## rubidium hexafluorobromate (RbBrF₆) (#166)
r²SCAN with independent particles and HSE06's gap, at 589 nm results
refractive-index anisotropy Δn at 589 nm (when below the direct energy gap): 0.015
refractive index at 589 nm (for photon energies below the direct gap): 1.74

## BeSn2OF4 (P-1)
r²SCAN+rVV10 with independent particles and HSE06's gap, at 589 nm results
refractive-index anisotropy Δn at 589 nm (when below the direct energy gap): 0.085
refractive index at 589 nm (for photon energies below the direct gap): 1.96

## Ca₄Hg₃Zn₄F₁₈ (#2)
r²SCAN with independent particles and HSE06's gap, at 589 nm results
refractive-index anisotropy Δn at 589 nm (when below the direct energy gap): 0.418
refractive index at 589 nm (for photon energies below the direct gap): 1.83

## CdCl2 (R-3m)
r²SCAN+rVV10 with independent particles and HSE06's gap, at 589 nm results
refractive-index anisotropy Δn at 589 nm (when below the direct energy gap): 0.043
refractive index at 589 nm (for photon energies below the direct gap): 1.88

## La₂(N₂)(CN₂) (#166)
r²SCAN+rVV10 with independent particles and HSE06's gap, at 589 nm results
refractive-index anisotropy Δn at 589 nm (when below the direct energy gap): 0.011
refractive index at 589 nm (for photon energies below the direct gap): 2.61

## pertechnetyl fluoride (TcO₃F) (#14)
r²SCAN+rVV10 with independent particles and HSE06's gap, at 589 nm results
refractive-index anisotropy Δn at 589 nm (when below the direct energy gap): 0.464
refractive index at 589 nm (for photon energies below the direct gap): 2.35

## NbO(PO4) (P4/n)
r²SCAN with independent particles and HSE06's gap, at 589 nm results
refractive-index anisotropy Δn at 589 nm (when below the direct energy gap): 0.099
refractive index at 589 nm (for photon energies below the direct gap): 1.97

## I₃Cl (#59)
r²SCAN+rVV10 with independent particles and HSE06's gap, at 589 nm results
refractive-index anisotropy Δn at 589 nm (when below the direct energy gap): 1.903
refractive index at 589 nm (for photon energies below the direct gap): 3.04

## zinc phosphorus trisulfide (Zn₂P₂S₆) (#12)
r²SCAN+rVV10 with independent particles and HSE06's gap, at 589 nm results
refractive-index anisotropy Δn at 589 nm (when below the direct energy gap): 0.393
refractive index at 589 nm (for photon energies below the direct gap): 2.61

## ThBr₂Cl₂ (#12)
r²SCAN+rVV10 with independent particles and HSE06's gap, at 589 nm results
refractive-index anisotropy Δn at 589 nm (when below the direct energy gap): 0.101
refractive index at 589 nm (for photon energies below the direct gap): 1.92

## Hf₃ZrO₄Se₄ (#146)
r²SCAN with independent particles and HSE06's gap, at 589 nm results
refractive-index anisotropy Δn at 589 nm (when below the direct energy gap): 0.017
refractive index at 589 nm (for photon energies below the direct gap): 2.84

## HfTi₂O₃N₂ (#63)
r²SCAN with independent particles and HSE06's gap, at 589 nm results
refractive-index anisotropy Δn at 589 nm (when below the direct energy gap): 0.450
refractive index at 589 nm (for photon energies below the direct gap): 2.62

## GaO (P63/mmc)
r²SCAN+rVV10 with independent particles and HSE06's gap, at 589 nm results
refractive-index anisotropy Δn at 589 nm (when below the direct energy gap): 0.134
refractive index at 589 nm (for photon energies below the direct gap): 2.32

## Zn₂NBr (#33)
r²SCAN with independent particles and HSE06's gap, at 589 nm results
refractive-index anisotropy Δn at 589 nm (when below the direct energy gap): 0.049
refractive index at 589 nm (for photon energies below the direct gap): 2.20

## Li₁₁Ta₃O₉F₄ (#8)
r²SCAN+rVV10 with independent particles and HSE06's gap, at 589 nm results
refractive-index anisotropy Δn at 589 nm (when below the direct energy gap): 0.379

## Li2CuNbS4 (P-42m)
r²SCAN with independent particles and HSE06's gap, at 589 nm results
refractive-index anisotropy Δn at 589 nm (when below the direct energy gap): 0.244
refractive index at 589 nm (for photon energies below the direct gap): 2.22

## β-aluminum titanate
r²SCAN with independent particles and HSE06's gap, at 589 nm results
refractive-index anisotropy Δn at 589 nm (when below the direct energy gap): 0.110
refractive index at 589 nm (for photon energies below the direct gap): 1.95

## Ag2W2O7 (P-1)
r²SCAN with independent particles and HSE06's gap, at 589 nm results
refractive-index anisotropy Δn at 589 nm (when below the direct energy gap): 0.119
refractive index at 589 nm (for photon energies below the direct gap): 2.27

## Zn4Ge3Mo3O16 (Pmc21)
r²SCAN with independent particles and HSE06's gap, at 589 nm results
refractive-index anisotropy Δn at 589 nm (when below the direct energy gap): 0.400
refractive index at 589 nm (for photon energies below the direct gap): 2.38